Simulation summary

formula, space group, theory, result
Ba2MgTeO6, Fm-3m, DFT (r2SCAN), density 6.44 g/cm³; energy above competing phases -88 meV/atom; cohesive energy 5.03 eV/atom
Ca2AuBi, Cmcm, DFT (PBE), density 7.15 g/cm³; energy above competing phases 57 meV/atom; cohesive energy 3.13 eV/atom; states at Fermi level 0.31 per eV per atom